## Rb2TlLuF6 in P2_1/c, no. 14
HSE06 results
volume per atom: 21 Å3/atom